Calculated properties

Task: estimate the DFT-HSE06 result for a vanadium atom occupying a Ta lattice site in monoclinic RbTaO₃ (C2/m) (site multiplicity 4, Wyckoff letter i, coordinates 0.26, 0, 0.7).
Answer: (2-/-) CTL above the VBM 4.44 eV and (2-/-) CTL below the CBM 0.69 eV

Q: What does DFT-HSE06 give for P on N's site in h-BN (P63/mmc)?
A: The (0/+) CTL above the VBM is 0.49 eV, the (0/+) CTL below the CBM is 5.03 eV, the (-/0) CTL above the VBM is 4.90 eV, the (-/0) CTL below the CBM is 0.62 eV, the (2-/-) CTL above the VBM is 5.50 eV and the (2-/-) CTL below the CBM is 0.02 eV.

Task: estimate the DFT-r2SCAN result for the Ca–Ga antisite pair in CaGa₂S₄ (Cccm) (charge: 0) (remark: ends as another defect, in which an exchanged atom lies far from the site that it was given).
Answer: energy required to interchange two atoms on nearby lattice sites 3.71 eV

Task: estimate the DFT-r2SCAN result for the (110) surface of Fe5Si2B (I4/mcm) (ending in half a plane of Fe2Si2 over 2 Fe).
Answer: displacement of surface silicon atoms away from the middle of the slab 0.03 Å and displacement of surface iron atoms away from the middle of the slab -0.42 Å

Q: What does DFT-r2SCAN give for the (100) surface of La₆Ti₃O₅Se₉ (C2/m) (top layer a half-occupied layer of Se, then LaSe₂)?
A: The work function Φ is 4.6 eV.

Task: estimate the r²SCAN with HSE06 band edges result for a vacant O site in CdGaON (Pca2₁) (remark: further charges may be stable).
Answer: spectral width of the emission at T = 300 K (h⁺ capture, initial q = 0) 0.36 eV

Q: What does DFT-HSE06 give for an As atom occupying a C lattice site in 3C-SiC (remark: further charges may be stable)?
A: The (0/+) CTL below the CBM is 0.04 eV.
Measurements on SiC (4H, P63mc) find a defect level below the conduction band of 67 meV (for As, donor, hexagonal site, Hall effect).

Task: estimate the DFT-r2SCAN result for a substitutionally disordered alloy of RuSi₁₋ₓHfₓ (x = 0.767) (Pm-3m).
Answer: ΔEf -0.8 eV/atom